beta-Si₃N₄, Auᵢ center, defect charge +1, concentration 1e20 cm⁻³, carrier-phonon scattering not included
functional: PBEsol (partly with r²SCAN force constants) + T-matrix and Boltzmann transport
remark: the same calculation in r2SCAN missed its lab check on dopants that give free carriers; the defect's scattering is probably a little low; this method makes the pure crystal's conductivity far too high
phonon thermal conductivity normal to the c-axis at 300 K: 62.3 W/mK
c-axis lattice thermal conductivity κL at 300 K: 165 W/mK

cubic GaAs, Crᵢ center, defect charge +1, spin moment 5 μB, phonon-electron scattering not included
functional: PBEsol (partly with r²SCAN force constants) + T-matrix and Boltzmann transport
remark: the same calculation in r2SCAN missed its lab check on dopants that give free carriers; the defect's scattering is probably a little low; leaves out scattering by the defect's spin or reorientation
phononic thermal conductivity at 300 K with 1 × 10¹⁷ defects per cubic centimeter: 35.9 W/mK
κL at 300 K with 1 × 10¹⁸ defects/cm³: 35.5 W/mK
lattice thermal conductivity at 300 K for a defect concentration of 1 × 10¹⁹ cm⁻³: 32.3 W/mK
lattice thermal conductivity at 300 K for a defect concentration of 1 × 10²⁰ cm⁻³: 21.7 W/mK
lattice thermal conductivity at 300 K for a defect concentration of 1 × 10²¹ cm⁻³: 9.75 W/mK

rhombohedral ZnInGaO₄ in R3m, #160, As_{O} center, 1 × 10²⁰ cm⁻³ defects of charge -1 on oxygen sites surrounded by 1 Ga and 3 Zn, ordered structural model, phonon scattering by carriers ignored, mean over crystal directions
functional: r²SCAN + T-matrix and Boltzmann transport
remark: this method missed its lab check on dopants that give free carriers; the change in the bonds probably reaches beyond the atoms calculated; the real, disordered material conducts heat much less well
LTC at 300 K with the defect modelled solely by its mass difference ΔM: 22.3 W/mK

zinc-blende InAs in F-43m, Mo on In's site, charge +1, 2 unpaired electrons, no free-carrier scattering, 1e20 defects/cm³
functional: r²SCAN + T-matrix and Boltzmann transport
remark: this method missed its lab check on dopants that give free carriers; leaves out scattering by the defect's spin or reorientation; the host's gap nearly or wholly closes in this functional
LTC at 300 K with the defect modelled solely by its mass difference ΔM: 23.6 W/mK